DFT results

TPSS gives TaVTe5Se3 (space group P1) (remark: doubtful: it includes the strain energy of another functional's geometry) a mixing energy relative to TaVTe8 and TaVSe8 in the P422 structure of -6.693 meV/atom.